Calculated properties

transition-state theory on optB88-vdW//r2SCAN+rVV10 gives the reaction O-H* + HfCl4 → O-HfCl3* + HCl at a full inhibitor layer of 1,2-ethanedithiol (bound by ethanedithiol + OH* → C2H5S2* + H2O; 3.3 per nm²), less one molecule per cell, on amorphous HfO2 with 6.7 OH per 100 Å² of surface (1.19 nm² cell, gas at 10 Pa) (remark: not checked against measurements; an unconfirmed saddle; one patch of a glass that a learned potential made; with estimated vibrations) a log10 of the site-normalised net rate (s⁻¹) at 150 °C, parallel reactions not considered of 2.5, a log10 of the site-normalised net rate (s⁻¹) at 250 °C, parallel reactions not considered of 3.6 and a log10 of the site-normalised net rate (s⁻¹) at 350 °C, parallel reactions not considered of 3.1. transition-state theory on optB88-vdW//r2SCAN+rVV10 predicts that the reaction O-[C3H9Si]* + CoCp(CO)2 → O-Co(CO)2* + [C3H9Si]C5H5 (CoCp(CO)2 = dicarbonyl(cyclopentadienyl)cobalt) at a full inhibitor layer of (dimethylamino)trimethylsilane (bound by SiMe3(NMe2) + H* → SiC3H9* + C2H7N; 2.8 per nm²), less one molecule per cell, on amorphous SiO2 with 4.1 OH per 100 Å² of surface (1.45 nm² cell, gas at 10 Pa) (remark: not checked against measurements; from a constrained structure, not a true saddle; one patch of a glass that a learned potential made; the final products' energy is unknown; the slab has a lower form; with estimated vibrations) has a log10 of the site-normalised net rate (s⁻¹) at 150 °C, parallel reactions not considered of -40.3, a log10 of the site-normalised net rate (s⁻¹) at 250 °C, parallel reactions not considered of -32.7 and a log10 of the site-normalised net rate (s⁻¹) at 350 °C, parallel reactions not considered of -27.5. transition-state theory on optB88-vdW//r2SCAN+rVV10 predicts that the reaction Si2Cl6 → Si2Cl5* + Cl* at a full inhibitor layer of butanethiol (bound by BuSH → C4H9S* + ½ H2; 6.1 per nm²) on pristine W(110) (1.48 nm² cell, gas at 10 Pa) (remark: not checked against measurements; from a constrained structure, not a true saddle; the final products' energy is unknown; the inhibitors move aside, over an unknown barrier; with estimated vibrations) has a log10 of the site-normalised net rate (s⁻¹) at 250 °C, parallel reactions not considered of -66.5, a log10 of the site-normalised net rate (s⁻¹) at 400 °C, parallel reactions not considered of -51.8 and a log10 of the site-normalised net rate (s⁻¹) at 550 °C, parallel reactions not considered of -42.5.